Calculated properties

the Pt₂GeSi(100) surface in No. 51 (7.5-Å-thick slab) was studied in PBE, where its surface energy per unit area equals 0.6 J m-2. Within PET-OMat-S (machine-learned potential), the beta-CsCl(001) surface (3.5-Å-thick slab) is found to have a surface energy per unit area of 0.1 J m-2.